{"compound": "transition state for O diffusion into Al/Ru-terminated RuAl(110)", "system": "1.3 O atoms per nm², between the lowest-energy surface and subsurface (depth ≤ 2.15 Å) sites", "method": "rev-vdW-DF2", "largest displacement of a host atom [Å]": 0.45, "strain energy of the host lattice [eV]": 1.28}